Relaxed structures from a DFT study of a neutral Te atom on Si's site in clean Si(001)-2×1, with its top layer of Ge

They can include metastable forms and reference structures, such as a clean host or a free molecule. Learned potentials proposed many of the starting structures, and made any amorphous part.

A slab (Ge16H32Si207Te), relaxed in r2SCAN+rVV10 with the first 64 atoms held:
256
Lattice="15.3748 0 0 0 15.3748 0 0 0 32.5" pbc="T T F"
H 1.133 1.922 6
H 2.711 1.922 6
H 4.977 1.922 6
H 6.554 1.922 6
H 8.82 1.922 6
H 10.398 1.922 6
H 12.664 1.922 6
H 14.242 1.922 6
H 1.133 5.766 6
H 2.711 5.766 6
H 4.977 5.766 6
H 6.554 5.766 6
H 8.82 5.766 6
H 10.398 5.766 6
H 12.664 5.766 6
H 14.242 5.766 6
H 1.133 9.609 6
H 2.711 9.609 6
H 4.977 9.609 6
H 6.554 9.609 6
H 8.82 9.609 6
H 10.398 9.609 6
H 12.664 9.609 6
H 14.242 9.609 6
H 1.133 13.453 6
H 2.711 13.453 6
H 4.977 13.453 6
H 6.554 13.453 6
H 8.82 13.453 6
H 10.398 13.453 6
H 12.664 13.453 6
H 14.242 13.453 6
Si 0 1.922 6.968
Si 3.844 1.922 6.968
Si 7.687 1.922 6.968
Si 11.531 1.922 6.968
Si 0 5.766 6.968
Si 3.844 5.766 6.968
Si 7.687 5.766 6.968
Si 11.531 5.766 6.968
Si 0 9.609 6.968
Si 3.844 9.609 6.968
Si 7.687 9.609 6.968
Si 11.531 9.609 6.968
Si 0 13.453 6.968
Si 3.844 13.453 6.968
Si 7.687 13.453 6.968
Si 11.531 13.453 6.968
Si 0 0 8.327
Si 3.844 0 8.327
Si 7.687 0 8.327
Si 11.531 0 8.327
Si 0 3.844 8.327
Si 3.844 3.844 8.327
Si 7.687 3.844 8.327
Si 11.531 3.844 8.327
Si 0 7.687 8.327
Si 3.844 7.687 8.327
Si 7.687 7.687 8.327
Si 11.531 7.687 8.327
Si 0 11.531 8.327
Si 3.844 11.531 8.327
Si 7.687 11.531 8.327
Si 11.531 11.531 8.327
Si 1.922 0 9.681
Si 5.766 0 9.687
Si 9.609 0 9.681
Si 13.453 0 9.687
Si 1.922 3.843 9.681
Si 5.766 3.844 9.687
Si 9.609 3.843 9.682
Si 13.453 3.844 9.687
Si 1.922 7.687 9.681
Si 5.766 7.687 9.687
Si 9.61 7.687 9.682
Si 13.453 7.687 9.687
Si 1.922 11.531 9.682
Si 5.765 11.531 9.687
Si 9.609 11.531 9.682
Si 13.453 11.531 9.687
Si 1.922 1.922 11.038
Si 5.766 1.922 11.048
Si 9.61 1.922 11.038
Si 13.453 1.922 11.048
Si 1.922 5.765 11.037
Si 5.766 5.765 11.048
Si 9.61 5.766 11.037
Si 13.453 5.766 11.048
Si 1.922 9.609 11.037
Si 5.766 9.609 11.047
Si 9.61 9.609 11.038
Si 13.453 9.609 11.048
Si 1.922 13.453 11.037
Si 5.766 13.453 11.048
Si 9.609 13.453 11.037
Si 13.452 13.453 11.047
Si 0.007 1.921 12.402
Si 3.838 1.921 12.401
Si 7.694 1.921 12.402
Si 11.525 1.922 12.402
Si 0.006 5.766 12.401
Si 3.837 5.765 12.401
Si 7.694 5.765 12.401
Si 11.525 5.766 12.402
Si 0.006 9.61 12.402
Si 3.838 9.61 12.401
Si 7.693 9.609 12.401
Si 11.525 9.61 12.402
Si 0.005 13.453 12.4
Si 3.838 13.454 12.401
Si 7.694 13.453 12.401
Si 11.525 13.454 12.402
Si 3.835 0.001 13.762
Si 7.695 -0.001 13.762
Si 11.519 0 13.762
Si 0.012 3.844 13.76
Si 3.836 3.843 13.759
Si 7.701 3.843 13.76
Si 11.526 3.844 13.761
Si 0.006 7.687 13.76
Si 3.831 7.687 13.759
Si 7.694 7.687 13.76
Si 11.518 7.688 13.76
Si 0.009 11.532 13.76
Si 3.836 11.532 13.759
Si 7.7 11.531 13.76
Si 11.524 11.532 13.761
Si 0.008 15.373 13.76
Si 9.606 -0.001 15.141
Si 13.452 -0.001 15.099
Si 1.925 3.843 15.138
Si 5.769 3.841 15.096
Si 9.614 3.842 15.14
Si 13.457 3.844 15.102
Si 1.918 7.688 15.139
Si 5.761 7.688 15.099
Si 9.605 7.688 15.139
Si 13.449 7.688 15.099
Si 1.923 11.535 15.136
Si 5.768 11.534 15.096
Si 9.613 11.533 15.14
Si 13.455 11.532 15.102
Si 1.92 15.372 15.138
Si 5.765 15.373 15.104
Si 5.764 5.762 16.445
Si 5.762 9.613 16.446
Si 1.92 1.919 16.503
Si 5.772 1.923 16.453
Si 9.614 1.921 16.508
Si 13.457 1.92 16.45
Si 1.919 5.765 16.506
Si 9.612 5.765 16.506
Si 13.452 5.767 16.451
Si 1.912 9.613 16.501
Si 9.607 9.61 16.506
Si 13.447 9.609 16.451
Si 5.77 13.45 16.455
Si 1.928 13.453 16.509
Si 9.611 13.453 16.511
Si 13.455 13.455 16.452
Si 3.873 1.911 17.83
Si 7.665 1.92 17.843
Si 11.566 1.915 17.837
Si 15.348 1.92 17.84
Si 3.873 5.765 17.833
Si 7.657 5.761 17.831
Si 11.56 5.768 17.841
Si 15.344 5.764 17.84
Si 3.864 9.624 17.826
Si 7.653 9.619 17.833
Si 11.555 9.61 17.842
Si 15.339 9.611 17.837
Si 7.661 13.447 17.844
Si 3.879 13.452 17.845
Si 11.563 13.457 17.84
Si 15.352 13.454 17.836
Si 3.919 0 19.204
Si 11.598 -0.001 19.205
Si 3.862 3.834 19.182
Si 7.642 3.848 19.202
Si 11.573 3.84 19.189
Si 15.308 3.842 19.199
Si 3.88 7.701 19.175
Si 7.649 7.688 19.176
Si 11.584 7.688 19.207
Si 15.328 7.688 19.195
Si 3.878 11.531 19.209
Si 7.634 11.528 19.212
Si 11.559 11.535 19.196
Si 15.313 11.533 19.195
Si 7.67 15.37 19.2
Si 15.353 15.373 19.199
Si 1.953 -0.001 20.464
Si 9.634 0.004 20.474
Si 1.9 3.838 20.461
Si 9.611 3.82 20.47
Si 1.926 7.694 20.454
Si 9.601 7.712 20.462
Si 1.899 11.531 20.465
Si 9.6 11.52 20.477
Si 5.742 3.796 20.623
Si 5.768 7.742 20.606
Si 13.432 11.534 20.638
Si 13.485 15.373 20.648
Si 5.804 0.001 20.652
Si 13.431 3.84 20.653
Si 13.464 7.685 20.659
Si 5.752 11.528 20.662
Si 9.775 5.77 21.739
Si 1.935 1.92 21.808
Si 9.662 1.915 21.825
Si 1.895 5.77 21.786
Si 1.915 9.608 21.805
Si 9.596 9.606 21.829
Si 9.621 13.45 21.806
Si 1.929 13.453 21.808
Si 5.569 5.779 21.89
Si 13.455 1.915 22.042
Si 13.439 9.619 22.032
Si 13.455 13.449 22.036
Si 5.798 1.91 22.069
Si 13.424 5.76 22.051
Si 5.775 9.613 22.073
Si 5.781 13.456 22.051
Si 3.783 1.783 23.311
Si 11.469 1.821 23.315
Si 0.083 2.048 23.3
Si 7.821 2.031 23.317
Si 0.062 5.635 23.299
Si 3.706 5.902 23.318
Si 3.757 9.477 23.307
Si 11.449 9.464 23.307
Si 0.063 9.741 23.3
Si 7.791 9.741 23.32
Si 0.08 13.325 23.303
Si 7.786 13.335 23.314
Si 3.775 13.58 23.308
Si 11.462 13.569 23.311
Te 7.752 5.751 23.357
Si 11.445 5.855 23.367
Ge 0.941 -0.001 24.117
Ge 2.896 3.822 24.117
Ge 0.916 7.69 24.114
Ge 2.904 11.532 24.116
Ge 10.584 11.523 24.106
Ge 8.697 15.361 24.116
Ge 10.807 3.811 24.439
Ge 8.594 7.937 24.718
Ge 11.062 0.001 24.905
Ge 0.519 3.843 24.914
Ge 3.298 7.699 24.934
Ge 0.526 11.531 24.912
Ge 8.213 11.548 24.913
Ge 3.32 15.369 24.922
Ge 11.148 7.69 24.967
Ge 8.338 3.682 25.083

A slab (Ge16H32Si207Te), relaxed in r2SCAN+rVV10 with the first 64 atoms held:
256
Lattice="15.3748 0 0 0 15.3748 0 0 0 32.5" pbc="T T F"
H 1.133 1.922 6
H 2.711 1.922 6
H 4.977 1.922 6
H 6.554 1.922 6
H 8.82 1.922 6
H 10.398 1.922 6
H 12.664 1.922 6
H 14.242 1.922 6
H 1.133 5.766 6
H 2.711 5.766 6
H 4.977 5.766 6
H 6.554 5.766 6
H 8.82 5.766 6
H 10.398 5.766 6
H 12.664 5.766 6
H 14.242 5.766 6
H 1.133 9.609 6
H 2.711 9.609 6
H 4.977 9.609 6
H 6.554 9.609 6
H 8.82 9.609 6
H 10.398 9.609 6
H 12.664 9.609 6
H 14.242 9.609 6
H 1.133 13.453 6
H 2.711 13.453 6
H 4.977 13.453 6
H 6.554 13.453 6
H 8.82 13.453 6
H 10.398 13.453 6
H 12.664 13.453 6
H 14.242 13.453 6
Si 0 1.922 6.968
Si 3.844 1.922 6.968
Si 7.687 1.922 6.968
Si 11.531 1.922 6.968
Si 0 5.766 6.968
Si 3.844 5.766 6.968
Si 7.687 5.766 6.968
Si 11.531 5.766 6.968
Si 0 9.609 6.968
Si 3.844 9.609 6.968
Si 7.687 9.609 6.968
Si 11.531 9.609 6.968
Si 0 13.453 6.968
Si 3.844 13.453 6.968
Si 7.687 13.453 6.968
Si 11.531 13.453 6.968
Si 0 0 8.327
Si 3.844 0 8.327
Si 7.687 0 8.327
Si 11.531 0 8.327
Si 0 3.844 8.327
Si 3.844 3.844 8.327
Si 7.687 3.844 8.327
Si 11.531 3.844 8.327
Si 0 7.687 8.327
Si 3.844 7.687 8.327
Si 7.687 7.687 8.327
Si 11.531 7.687 8.327
Si 0 11.531 8.327
Si 3.844 11.531 8.327
Si 7.687 11.531 8.327
Si 11.531 11.531 8.327
Si 1.922 0 9.682
Si 5.766 0 9.687
Si 9.609 0 9.682
Si 13.453 0 9.687
Si 1.922 3.844 9.681
Si 5.765 3.844 9.687
Si 9.609 3.844 9.682
Si 13.453 3.844 9.687
Si 1.922 7.688 9.681
Si 5.766 7.687 9.687
Si 9.609 7.688 9.681
Si 13.453 7.688 9.687
Si 1.922 11.531 9.681
Si 5.765 11.531 9.687
Si 9.609 11.531 9.682
Si 13.453 11.531 9.687
Si 1.922 1.922 11.037
Si 5.766 1.922 11.048
Si 9.609 1.922 11.038
Si 13.453 1.922 11.048
Si 1.922 5.766 11.037
Si 5.766 5.766 11.048
Si 9.609 5.766 11.037
Si 13.453 5.766 11.047
Si 1.922 9.61 11.037
Si 5.766 9.609 11.048
Si 9.609 9.609 11.038
Si 13.453 9.609 11.048
Si 1.922 13.452 11.038
Si 5.765 13.453 11.048
Si 9.609 13.453 11.038
Si 13.452 13.453 11.047
Si 0.007 1.921 12.401
Si 3.838 1.922 12.401
Si 7.693 1.921 12.401
Si 11.525 1.922 12.402
Si 0.006 5.766 12.4
Si 3.837 5.766 12.401
Si 7.694 5.766 12.401
Si 11.525 5.766 12.401
Si 0.006 9.609 12.401
Si 3.838 9.61 12.401
Si 7.693 9.609 12.401
Si 11.525 9.61 12.402
Si 0.005 13.452 12.4
Si 3.838 13.452 12.402
Si 7.693 13.452 12.402
Si 11.524 13.453 12.402
Si 0.007 -0.001 13.759
Si 3.832 0 13.76
Si 7.694 -0.001 13.761
Si 11.519 0 13.761
Si 0.013 3.844 13.759
Si 3.837 3.844 13.759
Si 7.701 3.843 13.759
Si 11.525 3.844 13.76
Si 0.006 7.688 13.76
Si 3.831 7.688 13.76
Si 7.694 7.687 13.761
Si 11.518 7.688 13.76
Si 0.011 11.531 13.76
Si 3.839 11.531 13.762
Si 7.7 11.531 13.761
Si 11.524 11.531 13.762
Si 13.451 0 15.099
Si 1.925 3.844 15.138
Si 5.77 3.844 15.097
Si 9.613 3.844 15.139
Si 13.458 3.845 15.099
Si 1.918 7.688 15.139
Si 5.761 7.69 15.1
Si 9.605 7.689 15.139
Si 13.449 7.689 15.099
Si 1.924 11.532 15.137
Si 5.771 11.531 15.102
Si 9.612 11.531 15.141
Si 13.456 11.531 15.101
Si 1.918 15.371 15.138
Si 5.761 15.372 15.1
Si 9.605 15.373 15.14
Si 5.765 1.922 16.447
Si 13.454 1.922 16.448
Si 5.765 5.766 16.448
Si 13.454 5.768 16.448
Si 1.917 1.92 16.502
Si 9.611 1.921 16.505
Si 1.92 5.766 16.506
Si 9.611 5.766 16.505
Si 1.916 9.612 16.504
Si 5.767 9.61 16.454
Si 9.607 9.609 16.509
Si 13.448 9.609 16.452
Si 1.927 13.451 16.508
Si 5.769 13.452 16.455
Si 9.61 13.452 16.51
Si 13.456 13.454 16.451
Si 3.869 1.912 17.828
Si 7.658 1.918 17.834
Si 11.563 1.918 17.836
Si 15.344 1.922 17.839
Si 3.873 5.769 17.835
Si 7.658 5.769 17.835
Si 11.562 5.771 17.836
Si 15.344 5.766 17.839
Si 3.867 9.619 17.832
Si 7.659 9.613 17.845
Si 11.556 9.612 17.842
Si 15.341 9.611 17.838
Si 3.877 13.446 17.844
Si 7.661 13.447 17.844
Si 15.351 13.449 17.836
Si 11.564 13.453 17.836
Si 7.665 0.001 19.196
Si 11.6 -0.001 19.196
Si 3.857 3.837 19.18
Si 7.628 3.845 19.187
Si 11.565 3.845 19.188
Si 15.303 3.844 19.199
Si 3.894 7.698 19.186
Si 7.663 7.684 19.2
Si 11.595 7.687 19.202
Si 15.338 7.689 19.197
Si 3.879 11.527 19.212
Si 7.63 11.529 19.211
Si 11.556 11.537 19.199
Si 15.31 11.531 19.199
Si 3.913 15.371 19.197
Si 15.352 15.372 19.194
Si 9.636 0.001 20.459
Si 1.896 3.841 20.461
Si 9.592 3.835 20.455
Si 1.935 7.697 20.458
Si 9.631 7.725 20.475
Si 1.899 11.528 20.467
Si 9.594 11.519 20.475
Si 1.949 15.371 20.46
Si 5.736 3.801 20.619
Si 5.777 7.743 20.63
Si 13.428 11.53 20.642
Si 5.795 15.366 20.644
Si 13.483 15.366 20.642
Si 13.422 3.847 20.652
Si 13.472 7.694 20.654
Si 5.752 11.514 20.666
Si 1.925 1.919 21.801
Si 9.633 1.922 21.803
Si 1.893 5.771 21.788
Si 9.73 5.768 21.757
Si 1.926 9.608 21.815
Si 9.593 9.623 21.845
Si 1.924 13.452 21.806
Si 9.615 13.456 21.8
Si 5.588 5.768 21.914
Si 5.767 1.906 22.046
Si 13.462 1.913 22.027
Si 13.428 5.771 22.047
Si 13.436 9.617 22.042
Si 5.774 13.449 22.043
Si 13.448 13.448 22.038
Si 5.818 9.616 22.101
Si 3.766 1.779 23.311
Si 11.479 1.755 23.308
Si 0.081 2.043 23.3
Si 7.784 2.014 23.286
Si 0.061 5.645 23.302
Si 3.706 5.899 23.323
Si 11.451 9.443 23.322
Si 3.78 9.472 23.309
Si 0.066 9.74 23.302
Si 0.074 13.319 23.302
Si 7.772 13.305 23.31
Si 11.447 13.543 23.303
Si 3.77 13.571 23.303
Te 7.74 5.85 23.41
Si 11.447 5.914 23.375
Si 7.83 9.613 23.367
Ge 2.884 3.822 24.112
Ge 10.647 3.81 24.109
Ge 0.922 7.696 24.125
Ge 2.909 11.52 24.116
Ge 10.572 11.489 24.106
Ge 8.655 15.345 24.112
Ge 0.937 15.366 24.115
Ge 0.508 3.843 24.91
Ge 3.307 7.698 24.94
Ge 10.939 7.71 24.941
Ge 0.529 11.529 24.913
Ge 8.209 11.504 24.892
Ge 11.029 15.341 24.919
Ge 3.317 15.36 24.92
Ge 8.283 3.692 25.018
Ge 8.274 7.924 25.094

A slab (Ge16H32Si207Te), relaxed in r2SCAN+rVV10 with the first 64 atoms held:
256
Lattice="15.3748 0 0 0 15.3748 0 0 0 32.5" pbc="T T F"
H 1.133 1.922 6
H 2.711 1.922 6
H 4.977 1.922 6
H 6.554 1.922 6
H 8.82 1.922 6
H 10.398 1.922 6
H 12.664 1.922 6
H 14.242 1.922 6
H 1.133 5.766 6
H 2.711 5.766 6
H 4.977 5.766 6
H 6.554 5.766 6
H 8.82 5.766 6
H 10.398 5.766 6
H 12.664 5.766 6
H 14.242 5.766 6
H 1.133 9.609 6
H 2.711 9.609 6
H 4.977 9.609 6
H 6.554 9.609 6
H 8.82 9.609 6
H 10.398 9.609 6
H 12.664 9.609 6
H 14.242 9.609 6
H 1.133 13.453 6
H 2.711 13.453 6
H 4.977 13.453 6
H 6.554 13.453 6
H 8.82 13.453 6
H 10.398 13.453 6
H 12.664 13.453 6
H 14.242 13.453 6
Si 0 1.922 6.968
Si 3.844 1.922 6.968
Si 7.687 1.922 6.968
Si 11.531 1.922 6.968
Si 0 5.766 6.968
Si 3.844 5.766 6.968
Si 7.687 5.766 6.968
Si 11.531 5.766 6.968
Si 0 9.609 6.968
Si 3.844 9.609 6.968
Si 7.687 9.609 6.968
Si 11.531 9.609 6.968
Si 0 13.453 6.968
Si 3.844 13.453 6.968
Si 7.687 13.453 6.968
Si 11.531 13.453 6.968
Si 0 0 8.327
Si 3.844 0 8.327
Si 7.687 0 8.327
Si 11.531 0 8.327
Si 0 3.844 8.327
Si 3.844 3.844 8.327
Si 7.687 3.844 8.327
Si 11.531 3.844 8.327
Si 0 7.687 8.327
Si 3.844 7.687 8.327
Si 7.687 7.687 8.327
Si 11.531 7.687 8.327
Si 0 11.531 8.327
Si 3.844 11.531 8.327
Si 7.687 11.531 8.327
Si 11.531 11.531 8.327
Si 1.922 0 9.681
Si 5.765 0 9.687
Si 9.609 0 9.682
Si 13.453 0 9.687
Si 1.922 3.844 9.682
Si 5.766 3.844 9.687
Si 9.609 3.844 9.682
Si 13.453 3.844 9.687
Si 1.922 7.688 9.682
Si 5.765 7.688 9.687
Si 9.609 7.688 9.682
Si 13.453 7.688 9.687
Si 1.922 11.531 9.682
Si 5.766 11.531 9.687
Si 9.609 11.531 9.681
Si 13.453 11.531 9.687
Si 1.921 1.922 11.038
Si 5.766 1.922 11.047
Si 9.61 1.922 11.038
Si 13.453 1.922 11.048
Si 1.921 5.766 11.038
Si 5.766 5.766 11.047
Si 9.61 5.766 11.038
Si 13.453 5.766 11.048
Si 1.921 9.609 11.038
Si 5.766 9.609 11.047
Si 9.61 9.61 11.038
Si 13.453 9.609 11.048
Si 1.922 13.453 11.038
Si 5.766 13.453 11.047
Si 9.61 13.453 11.038
Si 13.453 13.453 11.047
Si 0.006 1.921 12.402
Si 3.838 1.921 12.401
Si 7.693 1.92 12.401
Si 11.525 1.922 12.403
Si 0.006 5.766 12.402
Si 3.838 5.766 12.401
Si 7.694 5.765 12.401
Si 11.526 5.766 12.402
Si 0.006 9.61 12.402
Si 3.838 9.611 12.401
Si 7.694 9.61 12.401
Si 11.525 9.61 12.402
Si 0.005 13.454 12.401
Si 3.838 13.453 12.401
Si 7.693 13.453 12.401
Si 11.526 13.452 12.401
Si 0.008 -0.001 13.761
Si 3.835 0 13.76
Si 7.698 -0.001 13.761
Si 11.524 -0.001 13.76
Si 0.005 3.843 13.761
Si 3.83 3.843 13.759
Si 7.696 3.843 13.759
Si 11.522 3.844 13.762
Si 0.01 7.687 13.762
Si 3.835 7.688 13.759
Si 7.701 7.688 13.759
Si 11.526 7.688 13.761
Si 0.007 11.532 13.76
Si 3.833 11.532 13.761
Si 7.696 11.532 13.76
Si 11.523 11.532 13.761
Si 1.918 3.842 15.139
Si 5.763 3.84 15.096
Si 9.607 3.842 15.139
Si 13.451 3.842 15.104
Si 1.925 7.689 15.139
Si 5.768 7.692 15.096
Si 9.613 7.689 15.139
Si 13.455 7.689 15.104
Si 1.919 11.535 15.138
Si 5.764 11.535 15.1
Si 9.608 11.536 15.137
Si 13.453 11.533 15.103
Si 1.923 15.37 15.137
Si 5.767 15.371 15.1
Si 9.612 15.371 15.138
Si 13.453 15.373 15.103
Si 5.763 1.92 16.449
Si 5.766 5.766 16.441
Si 5.769 9.611 16.449
Si 1.91 1.918 16.502
Si 9.615 1.918 16.504
Si 13.447 1.92 16.454
Si 1.914 5.766 16.504
Si 9.618 5.765 16.505
Si 13.453 5.766 16.454
Si 1.916 9.613 16.504
Si 9.622 9.614 16.502
Si 13.459 9.611 16.454
Si 1.921 13.453 16.51
Si 5.766 13.453 16.458
Si 9.611 13.453 16.51
Si 13.453 13.453 16.457
Si 3.864 1.903 17.828
Si 7.66 1.9 17.829
Si 11.557 1.921 17.846
Si 15.339 1.912 17.84
Si 3.875 5.764 17.824
Si 7.657 5.767 17.824
Si 11.562 5.763 17.844
Si 15.344 5.769 17.844
Si 3.871 9.631 17.829
Si 7.668 9.628 17.828
Si 11.568 9.619 17.84
Si 15.349 9.61 17.846
Si 3.871 13.452 17.842
Si 7.66 13.454 17.842
Si 11.559 13.452 17.843
Si 15.347 13.454 17.843
Si 3.846 3.838 19.176
Si 7.694 3.837 19.168
Si 11.583 3.842 19.209
Si 15.325 3.839 19.187
Si 3.838 7.694 19.168
Si 7.685 7.694 19.176
Si 11.581 7.692 19.187
Si 15.323 7.689 19.209
Si 3.898 11.536 19.214
Si 7.667 11.535 19.205
Si 11.591 11.535 19.209
Si 15.348 11.533 19.201
Si 3.864 15.371 19.205
Si 7.633 15.37 19.214
Si 11.558 15.373 19.201
Si 15.315 15.371 19.21
Si 5.777 3.655 20.527
Si 1.901 3.828 20.476
Si 9.622 3.828 20.494
Si 1.91 7.703 20.495
Si 9.63 7.704 20.477
Si 5.755 7.876 20.527
Si 1.934 11.536 20.483
Si 9.629 11.536 20.484
Si 1.903 15.37 20.484
Si 9.597 15.37 20.484
Si 5.792 11.545 20.649
Si 5.739 15.36 20.649
Si 13.468 3.84 20.654
Si 13.439 7.691 20.654
Si 13.478 11.536 20.651
Si 13.428 15.369 20.651
Si 1.9 1.919 21.817
Si 9.606 1.911 21.83
Si 1.865 5.757 21.785
Si 9.667 5.775 21.785
Si 1.925 9.621 21.83
Si 9.632 9.613 21.818
Si 1.921 13.453 21.823
Si 9.61 13.453 21.824
Si 13.448 1.915 22.039
Si 13.453 5.765 22.038
Si 13.458 9.616 22.039
Si 13.453 13.453 22.047
Si 5.751 1.88 22.087
Te 5.766 5.766 22.116
Si 5.78 9.651 22.087
Si 5.766 13.453 22.057
Si 0.067 1.781 23.302
Si 7.773 1.784 23.317
Si 3.727 2.042 23.309
Si 11.456 2.038 23.308
Si 11.469 5.645 23.31
Si 0.063 5.885 23.31
Si 0.075 9.494 23.307
Si 7.804 9.489 23.309
Si 3.758 9.747 23.318
Si 11.465 9.751 23.303
Si 3.766 13.315 23.312
Si 11.456 13.326 23.311
Si 0.076 13.579 23.31
Si 7.765 13.59 23.312
Si 3.487 5.594 23.475
Si 8.045 5.936 23.475
Ge 0.932 11.536 24.128
Ge 8.631 11.549 24.122
Ge 2.9 15.356 24.12
Ge 10.599 15.37 24.127
Ge 0.869 3.828 24.168
Ge 8.667 3.783 24.203
Ge 2.864 7.748 24.201
Ge 10.662 7.703 24.165
Ge 11.048 3.835 24.92
Ge 0.483 7.696 24.918
Ge 3.306 11.536 24.928
Ge 10.998 11.535 24.913
Ge 0.534 15.371 24.911
Ge 8.225 15.369 24.927
Ge 3.243 3.745 25.022
Ge 8.287 7.785 25.022
